the reaction H2O* + I* → HI* + OH* on Si-terminated IrSi(011) (axes b < a < c) was studied in r2SCAN+rVV10//rev-vdW-DF2 (remark: not checked against measurements), where its ΔE of reaction with adsorbates at infinite separation equals 0.59 eV.
Within optB88-vdW//r2SCAN+rVV10, the reaction Ru(tmm)(CO)3 → Ru(tmm)(CO)3* (between the inhibitors; Ru(tmm)(CO)3 = tricarbonyl(trimethylenemethane)ruthenium) at a full inhibitor layer of (dimethylamino)trimethylsilane (bound by SiMe3(NMe2) → SiC5H14N* + ½ H2; 1.9 per nm²) on bare Ru(0001) (1.57 nm² cell) (remark: not checked against measurements; the inhibitors move aside, over an unknown barrier) is found to have a ΔE_r for forming the adsorbed products from the non-interacting reactants of -1.55 eV.
Within RPBE//rev-vdW-DF2, the reaction CH3O* → CH3* + O* on Si-terminated tetragonal WSi2(112) (remark: not checked against measurements; the surface itself rearranges) is found to have a ΔE of reaction with adsorbates at infinite separation of -0.87 eV.
The reaction O-SiHMe2* + H → O-SiHMe(CH2)* + H2 (hydrogen abstraction by a radical; following O-H* + SiH2Me2 → O-SiHMe2* + H2; the grafted Si is bonded to one O of the surface) on α-cristobalite SiO2(101) with 4.9 single silanols per nm² (1.63 nm² cell) was studied in RPBE//r2SCAN+rVV10 (remark: not checked against measurements), where its final-state energy with the by-product desorbed, referenced to the isolated reactants equals -0.11 eV, its reaction energy from isolated reactants to adsorbed products (before desorption) equals -0.11 eV and its energy of desorption of the volatile reaction product equals 0.00 eV.
Within RPBE//rev-vdW-DF2, the reaction CH3N* → CH3* + N* on Al-terminated θ-CuAl2(001) (remark: not checked against measurements) is found to have a ΔE of reaction with adsorbates at infinite separation of -0.19 eV.
the surface reaction MoH(CO)2_ads → MoH(CO)_ads + CO_ads over Mo(110) was studied in rev-vdW-DF2 (remark: this method puts whole depositions too far uphill), where its ΔE of reaction with adsorbates at infinite separation equals 0.36 eV.
Within ωB97M-V//r2SCAN+rVV10, the reaction O-H* + Hf(MeCp)2Me2 → O-Hf(MeCp)Me2* + MeCpH (Hf(MeCp)2Me2 = dimethylbis(methylcyclopentadienyl)hafnium) on OH- and NH-terminated β-Si3N4(0001) (6.0 OH/nm², 6.0 NH/nm²) (1.50 nm² cell) (remark: not checked against measurements; the slab has a lower form) is found to have a ΔE_r for forming the adsorbed products from the non-interacting reactants of -0.94 eV, a ΔE_r for non-interacting reactants going to non-interacting products of -0.39 eV and a ΔE_des (gaseous product) of 0.55 eV.
Within r2SCAN+rVV10//rev-vdW-DF2, the dissociation of adsorbed CH3C(CH2)(CH3)N into adsorbed CH3C(CH2)CH3 and N on Mo/Si-terminated tetragonal MoSi2(110) (remark: not checked against measurements) is found to have a ΔE of reaction with adsorbates at infinite separation of -0.53 eV.
Within optB88-vdW//rev-vdW-DF2, CH3C(O)CHC(CH2)O* → CH3CCHC(CH2)O* + O* on the Sc/Si-terminated ScSi(010) surface (lattice constants c < a < b) (remark: not checked against measurements; the program warned about an electronic state) is found to have a ΔE of reaction with adsorbates at infinite separation of -0.05 eV.
I atom transfer from adsorbed SiHI2 to the Si-terminated C54-TiSi2(111) surface, leaving SiHI* was studied in r2SCAN+rVV10//rev-vdW-DF2 (remark: not checked against measurements), where its ΔE of reaction with adsorbates at infinite separation equals -0.30 eV.
Within r2SCAN+rVV10, the reaction OH* + Hhfac → hfac* + H2O (Hhfac = hexafluoroacetylacetone (enol)) on amorphous HfO2 with 6.7 OH/nm² (1.19 nm² cell) (remark: not checked against measurements; one patch of a glass that a learned potential made; other bonds change too) is found to have a ΔE_r for forming the adsorbed products from the non-interacting reactants of -2.20 eV, a ΔE_r for non-interacting reactants going to non-interacting products of -0.23 eV and a ΔE_des (gaseous product) of 1.97 eV.
The reaction O-H* + Ru(EtCp)(dmpd) → O-Ru(dmpd)* + EtCpH (Ru(EtCp)(dmpd) = (2,4-dimethylpentadienyl)(ethylcyclopentadienyl)ruthenium) on amorphous TiO2 with 4.1 OH/nm² (1.46 nm² cell) was studied in optB88-vdW//r2SCAN+rVV10 (remark: not checked against measurements; one patch of a glass that a learned potential made), where its ΔE_r for forming the adsorbed products from the non-interacting reactants equals -0.91 eV, its ΔE_r for non-interacting reactants going to non-interacting products equals 0.80 eV and its ΔE_des (gaseous product) equals 1.71 eV.
Within r2SCAN+rVV10, the reaction 2 Bi (top layer) → Bi2(g) + a dimer vacancy (desorption of a group V dimer) at the two atoms of one dimer (bare Bi and bare Bi) on clean Si(001)-2×1 (2.36 nm² cell) (remark: not checked against measurements; its electronic state is in doubt) is found to have an energy of reaction to the separated products of 5.56 eV.
AlH3(N(CH3)3)* → AlH3* + N(CH3)3* on the W(110) surface was studied in rev-vdW-DF2 (remark: this method puts whole depositions too far uphill), where its ΔE of reaction with adsorbates at infinite separation equals 0.52 eV.
Within RPBE//r2SCAN+rVV10, the reaction HfCp(NMe2)3 → C11H22HfN3* + H* (by C-H scission; HfCp(NMe2)3 = (cyclopentadienyl)tris(dimethylamido)hafnium) on bare Co(0001) (0.84 nm² cell) (remark: not checked against measurements) is found to have a ΔE_r for forming the adsorbed products from the non-interacting reactants of 0.74 eV.
Within r2SCAN+rVV10//rev-vdW-DF2, the reaction SiHF* → SiF* + H* on Ni/Si-terminated NiSi(111) (remark: not checked against measurements) is found to have a ΔE of reaction with adsorbates at infinite separation of -0.99 eV.
Within r2SCAN+rVV10, the reaction Hf(MeCp)2Me(OMe) → Hf(MeCp)2(OMe)* + Me* (Hf(MeCp)2Me(OMe) = methoxo(methyl)bis(methylcyclopentadienyl)hafnium) on clean Cu(111) (1.48 nm² cell) (remark: not checked against measurements) is found to have a ΔE_r for forming the adsorbed products from the non-interacting reactants of -1.20 eV.
Within r2SCAN+rVV10//rev-vdW-DF2, the reaction CHCHCHC* → CHCHCC* + H* on Si-terminated CoSi2(111) (remark: not checked against measurements) is found to have a ΔE of reaction with adsorbates at infinite separation of 0.47 eV.
the reaction CH3CH(CH3)O* → CH3CHCH3* + O* on Al-terminated γ-TiAl(110) was studied in optB88-vdW//rev-vdW-DF2 (remark: not checked against measurements), where its ΔE of reaction with adsorbates at infinite separation equals -0.95 eV.
Within RPBE//rev-vdW-DF2, the reaction CO* → C* + O* on Rh(111) (remark: not checked against measurements) is found to have a ΔE of reaction with adsorbates at infinite separation of 1.24 eV.
The reaction AsH3(g) → AsH2* + H* (dissociative adsorption; AsH2 goes to the Ga atom and H to the Si atom) at the two atoms of one dimer (bare Si and bare Ga) on 2×1 reconstruction of the clean Si(001) surface (2.36 nm² cell) was studied in RPBE//r2SCAN+rVV10 (remark: not checked against measurements), where its reaction energy relative to the separated reactants equals -1.22 eV.
Within r2SCAN+rVV10, the reaction O-H* + O-WF5* → (O)2WF4* + HF (later ligand exchange; following O-H* + WF6 → O-WF5* + HF; the grafted W is bonded to one O and one OH of the surface) on amorphous InGaZnO4 with 6.9 OH/nm² (1.16 nm² cell) (remark: not checked against measurements; one patch of a glass that a learned potential made) is found to have an energy of reaction to the separated products of 0.54 eV, a reaction energy ΔE before by-product desorption, products adsorbed of 0.22 eV and a desorption energy of the volatile product of 0.32 eV.
Within rev-vdW-DF2//r2SCAN+rVV10, the reaction Si-H* + SiMe3(NMe2) → Si-NMe2* + SiHMe3 (SiMe3(NMe2) = (dimethylamino)trimethylsilane) on Si(100)-(2×1):H with one H per dimer atom (1.18 nm² cell) (remark: not checked against measurements) is found to have a ΔE_r for forming the adsorbed products from the non-interacting reactants of -0.32 eV, a ΔE_r for non-interacting reactants going to non-interacting products of -0.07 eV and a ΔE_des (gaseous product) of 0.25 eV.
the reaction Mo((CH3)3CNH)(NH3)* → Mo((CH3)3CNH2)(NH2)* on Mo/N-terminated β-Mo2N(001) was studied in r2SCAN+rVV10//rev-vdW-DF2 (remark: this method puts whole depositions too far uphill), where its ΔE of reaction with adsorbates at infinite separation equals -0.06 eV.
The etch step (*Si)GeCl3 → *SiCl + GeCl2(g) (GeCl2 leaving; once the site has reacted with 2 Cl2) on Si0.5Ge0.5(100)-2×1 capped with one Cl per dimer atom (at a site where one Ge atom starts bonded to Cl at 2.17, Cl at 2.17, Cl at 2.17, Si at 2.52 Å, 1.22 nm² cell) was studied in HSE06-D3(BJ)//r2SCAN+rVV10 (remark: not checked against measurements; includes the strain of a crowded layer; one random arrangement of the alloy), where its reaction energy to the separated products, at the best site found equals -0.12 eV and its E_rxn to the adsorbed product state equals -0.55 eV.
the reaction SiHF3* → SiF3* + H* on Si-terminated MnP-type RhSi(011) (axes b < a < c) was studied in RPBE//rev-vdW-DF2 (remark: not checked against measurements), where its ΔE of reaction with adsorbates at infinite separation equals -0.64 eV.
Within optB88-vdW//rev-vdW-DF2, the elementary step CH2CH2CHC* + * → CHCH2CHC* + H* on Ir(211) (remark: not checked against measurements) is found to have a ΔE of reaction with adsorbates at infinite separation of -0.25 eV.
Within optB88-vdW//rev-vdW-DF2, the reaction Ni(iPr-amd)* → Ni(CH3CH(CH3)NC(CH3)NC(CH3)CH3)* + H* on Al/Ni-terminated NiAl(110) (iPr-amd: N,N'-diisopropylacetamidinate) (remark: this method puts whole depositions too far uphill) is found to have a ΔE of reaction with adsorbates at infinite separation of 0.56 eV.
Within rev-vdW-DF2, the reaction Ni(dmap)* + O* → Ni(CH3N(CH3)CH2C(CH3)O)* + OH* on Ni(111) (dmap: 1-dimethylamino-2-propoxide) (remark: this method puts whole depositions too far uphill) is found to have a ΔE of reaction with adsorbates at infinite separation of 0.33 eV.
The reaction Si-Si + NH3 → Si-NH2 + H-Si of one molecule with one Si-Si bond in hydrogenated a-SiC containing 42 atom % H (Si40C44H60 supercell) (at one 2.39 Å bond picked for a low transition state, with the attacked Si bonded to 2 C and 2 Si, and the leaving Si to 1 H, 2 C and 1 Si at angles of 98°, 116° and 116° to the bond) was studied in PBE0-D3(BJ) on r2SCAN+rVV10 geometries (remark: the same calculation in r2SCAN+rVV10 missed its lab check on reaction energies; the glass is a bond-switching model), where its ΔE_rxn (vs. free molecule + empty glass, negative = favourable) equals 0.02 eV.
Within HSE06-D3(BJ)//r2SCAN+rVV10, the reaction NH2* + H* → NH* + H2(g) (elimination from an adsorbed fragment; the group's H leaves with the other site's H) at two neighbouring top atoms (In-NH2 and In-H) on otherwise H-covered InN(0001) (H on three top atoms in four, 1.30 nm² cell) (remark: not checked against measurements; the surface rearranged as it relaxed) is found to have an energy of reaction to the separated products of 1.40 eV, a reaction energy ΔE before by-product desorption, products adsorbed of 1.27 eV and a desorption energy of the volatile product of 0.13 eV.
The reaction O-H* + Sn(NMe2)4 → O-Sn(NMe2)3* + HNMe2 (first ligand exchange) on hydroxylated rutile-SnO2(110) carrying 4.7 terminal OH nm⁻² and 4.7 bridging OH nm⁻² (1.29 nm² cell) was studied in HSE06-D3(BJ)//r2SCAN+rVV10 (remark: not checked against measurements; charge probably enters the slab's conduction band, so it's sensitive to the k-mesh and method; sensitive to the slab's thickness), where its reaction energy for the lowest-energy site found, between separated reactants and separated products equals -1.26 eV.